DFT results

Formula	Space group	System	Method	Remark	Formation energy E_f [eV]
intermetallic La2Rh4InSn3	P-4m2	neutral Rh vacancy (VRh) (site 3 of 3), 30-atom cell, from the pure elements	r²SCAN+SOC	doubtful: it includes the strain energy of another functional's geometry	1.07
LaNbO4 (lanthanum niobate)	P21	neutral O vacancy (VO) (site 1 of 4), 24-atom cell, from the pure elements	MACE-MPA-0 (machine-learned potential)	-	5.37